| compound | system | method | R(Sn-C_LG) in the reactant, LG = leaving group [angstrom] | Wiberg-Mayer bond order to the leaving group (total) | relaxed stretching force constant of the bond being broken [N/m] | sum of Bader atomic charges over the leaving ligand in the reactant [e] | D<sub>e</sub> (frozen fragment geometries) [kJ/mol] |
|---|---|---|---|---|---|---|---|
| gas-phase reaction SnMe3(CF3) → SnMe3 + CF3 | - | PBE0-D3(BJ) | 2.217 | 0.76 | 186 | -0.54 | 318 |
| gas-phase reaction SnMe3(acac) → SnMe2(acac) + Me | acac: acetylacetonato | PBE0-D3(BJ) | 2.159 | 0.81 | 201 | -0.42 | 325 |
| the gas-phase reaction SnMe3(NH2) → SnMe2(NH2) + Me | - | PBE0-D3(BJ) | 2.152 | 0.83 | 207 | -0.40 | 319 |
| gas-phase reaction SnMe3(nBu) → SnMe3 + nBu | - | PBE0-D3(BJ) | 2.164 | 0.86 | 201 | -0.38 | 314 |
| gas-phase reaction SnMe3(OiPr) → SnMe2(OiPr) + Me | - | PBE0-D3(BJ) | 2.143 | 0.86 | 212 | -0.38 | 330 |